Calculated properties

## sodium copper chloride NaCuCl₂ in P3m1
DFT-LDA results
average electron effective mass: 0.32 mₑ